First-principles data

| compound | space group | method | remark | CsBa2–CsNa2 mixing energy (P63/mmc endmembers as reference) [meV atom⁻¹] |
|---|---|---|---|---|
| trigonal Cs4BaNa7 | P-3m1, trigonal | MS2 | doubtful: it includes the strain energy of another functional's geometry | 23.17 |